First-principles data

Compound & Space group & Case & Theory & Remark & Result \\
\hline
CrSbS$_{3}$ & Pnma & bromine substituting for sulfur ($\mathrm{Br_{S}}$) (next to 2 Cr and 1 Sb), sublattice concentration 1/24 & GAM & doubtful: the moment doesn't fit the electron count, so bands are partly filled on this k-mesh & cell spin magnetic moment 24.78 μB; highest spin magnetic moment among all atomic sites 3.267 μB \\
ordered In$_{0.6}$Ga$_{0.4}$N & Imm2 & neutral indium monovacancy ($\mathrm{V_{In}}$) (site 2 of 2), 30-atom host supercell & PBEsol & - & cell spin magnetic moment 3 μB; highest spin magnetic moment among all atomic sites 0.564 μB \\
RbMgIrCl6 & P312 & neutral F interstitial, 27-atom cell & optPBE-vdW & - & cell spin magnetic moment 1 μB; highest spin magnetic moment among all atomic sites 0.275 μB \\
Ca$_{2}$LaNbO$_{6}$ & Pc & chlorine substituting for oxygen ($\mathrm{Cl_{O}}$) (site 6 of 6), sublattice concentration 1/24 & PBEsol & - & cell spin magnetic moment 0.980 μB; highest spin magnetic moment among all atomic sites 0.335 μB \\
rhombohedral LaGaO3 & R-3c & W substituting for Ga, 1 in 8 & r2SCAN+D3(BJ) & - & cell spin magnetic moment 3 μB; highest spin magnetic moment among all atomic sites 1.475 μB \\
ZnGa$_{2}$O$_{4}$ & Imma & neutral gallium monovacancy ($\mathrm{V_{Ga}}$) (4-fold site), 28-atom host supercell & DD-RSH-CAM & - & cell spin magnetic moment 3 μB \\
ZnN$_{4}$H$_{8}$Cl$_{2}$ & C2/m & selenium substituting for chlorine ($\mathrm{Se_{Cl}}$), sublattice concentration 1/6 & r2SCAN & - & cell spin magnetic moment 1 μB; highest spin magnetic moment among all atomic sites 0.585 μB \\
Cs$_{2}$SiH$_{6}$ & Fm$\bar{3}$m & neutral cesium monovacancy ($\mathrm{V_{Cs}}$), 36-atom host supercell & r2SCAN & - & cell spin magnetic moment 1 μB; highest spin magnetic moment among all atomic sites 0.033 μB \\
rocksalt GaN & Fm$\bar{3}$m & silver substituting for gallium ($\mathrm{Ag_{Ga}}$), sublattice concentration 1/16 & PBEsol & doubtful: the moment doesn't fit the electron count, so bands are partly filled on this k-mesh & cell spin magnetic moment 1.404 μB; highest spin magnetic moment among all atomic sites 0.347 μB \\
LiLa2FeO6 & R-3 & Pb substituting for Fe, 1 in 4 & TASK & not the ground state & cell spin magnetic moment 8 μB; highest spin magnetic moment among all atomic sites 2.831 μB \\
B$_{4}$P$_{2}$AsSb & Pmm2 & neutral boron monovacancy ($\mathrm{V_{B}}$) (next to 2 As and 2 P), 32-atom host supercell & r2SCAN & doubtful: the moment doesn't fit the electron count, so bands are partly filled on this k-mesh & cell spin magnetic moment 1.815 μB; highest spin magnetic moment among all atomic sites 0.140 μB \\
HgZn$_{7}$S$_{7}$Te & Pm & neutral zinc monovacancy ($\mathrm{V_{Zn}}$) (site 1 of 7), 32-atom host supercell & r2SCAN+D3(BJ) & doubtful: the moment doesn't fit the electron count, so bands are partly filled on this k-mesh & cell spin magnetic moment 1.05 μB; highest spin magnetic moment among all atomic sites 0.183 μB \\